Simulation summary

Q: What does r²SCAN give for RhCo4Pt3 (space group C2/m)?
A: The mean atomic volume is 13 A^3/atom.

Task: estimate the TASK result for Ta3W2Mo3 (space group Immm).
Answer: density of states within about 0.2 eV of the Fermi energy 0.424 states/eV per atom

Q: What does PBEsol give for a neutral Fe-on-Pt antisite in Fe5CoPt2 (space group I4/mmm) (32-atom cell)?
A: The mean radial displacement of the defect's first coordination shell (positive outward) is -0.036 Å and the maximum displacement of a host atom from its unrelaxed position is 0.038 Å.

Task: estimate the r²SCAN+D4 result for a sheet of Bi2Sb3GaTe9 (space group Cm) (2 layers) (remark: doubtful).
Answer: ionisation energy 5.1 eV

Q: What does PBEsol give for the (001) surface of MoRh2 (space group Pnma) (12.3 Å film)?
A: The density of states within about 0.2 eV of the Fermi energy is 0.753 states/eV per atom.

Task: estimate the r²SCAN result for Sn incorporated on the Ta sublattice in Ta2GaC MAX phase (1 in 16).
Answer: a 3.113 Å, unit-cell edge length c 13.71 Å, average bond length at the dopant site (3 nearest neighbors) 2.586 Å and relative change in volume per atom 1.452 %

Q: What does HSE06 give for Se incorporated on the As sublattice (next to 1 B) in Al4B2As3Sb3 (space group Cm) (16.7% Se) (remark: doubtful)?
A: The theoretical max. energy gap near EF is 0.648 eV.

Task: estimate the PBEsol result for Ca4O3F2 (space group C2/m).
Answer: average electron effective mass 0.52 m₀

Task: estimate the mBEEF result for CsRb4Br5 (space group I4/mmm).
Answer: theoretical band-gap energy 5.1 eV

Q: What does r²SCAN give for PdAu2Zn6 (space group C2/m)?
A: The density of states within about 0.2 eV of the Fermi energy is 0.196 states/eV per atom.

Task: estimate the r²SCAN result for Ge incorporated on the N sublattice in MnCN2 (space group R-3m) (1 in 16).
Answer: ΔE_sub 4.9 eV

Q: What does r²SCAN give for the (10-10) surface of MoPt5 (space group P-62m) (16.6 Å film)?
A: The mean NN distance is 2.712 Å, the film thickness measured between the outermost atomic centers is 15.12 Å and the shortest nearest-neighbor distance is 2.635 Å.

Q: What does r²SCAN+rVV10 give for the (001) surface of Ni3Si4 (space group C2/m) (9.0 Å film)?
A: The work function Φ is 4.5 eV.

Q: What does PBEsol give for Hg7ZnAsTe7 (space group Cm) (far pair) (remark: doubtful: the reference from which the result counts may be unsound)?
A: The binding energy Eb of the defect pair (negative for attraction) is 0.021 eV.

Q: What does PET-OMAD-S+D3(BJ) (machine-learned potential) give for InAl4As4Sb (space group R3m)?
A: The ΔHf is -0.2 eV/atom.

Q: What does PBEsol give for the (100) surface of Pd8SbP2 (space group C2/m) (7.1 Å film) (remark: doubtful: this method may have relaxed the cell to another structure than the given one)?
A: The surface energy per unit area is 1.3 J/m2.

Q: What does PBEsol+D3(BJ) give for a 2D slab of MgI2 (space group P3m1) (2 layers)?
A: The CBM depth below vacuum is 2.7 eV.

Q: What does PBEsol+U give for the (100) surface of Ba2CoB2O6 (space group C2/m) (12.5 Å film) (remark: not the ground state)?
A: The net magnetization is 0.3 Bohr magnetons per atom.

Task: estimate the HSE06 result for the (100) surface of LaNiCuAl2 (space group P4/nmm) (4.2 Å film) (remark: doubtful).
Answer: density of states within about 0.2 eV of the Fermi energy 0.661 states/eV per atom

Task: estimate the r²SCAN result for AuRhGeSe4 (space group Imma).
Answer: theoretical band-gap energy 0.2 eV

Q: What does HSE06 give for W incorporated on the Zr sublattice in Sc3Zr3FeBi2 (space group P-62m) (11.1% W) (remark: doubtful: the cells may differ in a second way, such as a distortion that only some of them made, so their differences needn't come from the stated change)?
A: The density of states within about 0.4 eV of the Fermi energy is 0.575 states/eV per atom.

Q: What does HSE06 give for La incorporated on the Lu sublattice in LuMoO4 (space group C2/c) (1 in 4)?
A: The total magnetic moment per cell is 4 μB and the largest local spin magnetic moment μ_spin is 0.568 μB.

Q: What does SevenNet-0 (machine-learned potential) give for a neutral vacancy on the Co sublattice (site 1 of 2) in MoRu7Co2 (space group Cm) (30-atom cell, from the pure elements)?
A: The defect formation energy is 1.4 eV.

Q: What does PBEsol give for Y6BS5 (space group C2/m)?
A: The lowest q = 0 optical phonon frequency ν_opt (minus sign if imaginary) is 119.3 cm-1.